Calculated properties

## InGaZnO4 in the amorphous phase, O atom (of a hydroxyl; neighbours Zn at 1.99 Å (which has 4 O), Zn at 2.04 Å (6 O), In at 2.15 Å (6 O); H at 1.007 Å; 1.01 Å from the defect) at interstitial H (charge +1; as a hydroxyl; nearest metals Zn at 2.3 Å, Zn at 2.3 Å, Zn at 2.6 Å, Zn at 2.6 Å and In at 2.8 Å), 1 eV line broadening, absolute energy scale set by the measured peak of ZnO
r2SCAN with a full core hole results
remark: not checked against measurements; a learned potential made the glass
peak cross-section of the O K-edge absorption (1st of 5 peaks): 0.84 Mb
peak cross-section of the O K-edge absorption (2nd of 5 peaks): 0.85 Mb
peak cross-section of the O K-edge absorption (3rd of 5 peaks): 1.02 Mb
peak cross-section of the O K-edge absorption (4th of 5 peaks): 1.08 Mb
peak cross-section of the O K-edge absorption (5th of 5 peaks): 0.48 Mb